{"formula": "alpha-quartz SiO2", "sg": "P3_221, #154", "case": "native oxygen interstitial next to a tin-on-silicon substitution, C1-symmetric defect with net charge +2", "xc": "RPBE at r2SCAN's lattice", "O-O bond distance at the defect site [Å]": 1.247}
{"formula": "InGaZnO4", "sg": "P2/m, #10", "case": "native oxygen interstitial, Ga/Zn row ordering, q = 0, point group C1, approximately Cs", "xc": "RPBE at r2SCAN's lattice", "O-O bond distance at the defect site [Å]": 1.458}
{"formula": "monoclinic ZrO2", "sg": "P2_1/c, #14", "case": "native oxygen interstitial, net charge 0, oxygen site of coordination number 3, defect symmetry C1", "xc": "DFT (r2SCAN)", "O-O bond distance at the defect site [Å]": 1.476, "total spin magnetic moment [μB]": 0}
{"formula": "sapphire (Al2O3)", "case": "native oxygen interstitial next to a gallium-on-aluminum substitution, C1-symmetric defect with net charge 0", "xc": "PBEsol at r2SCAN's lattice", "O-O bond distance at the defect site [Å]": 1.462}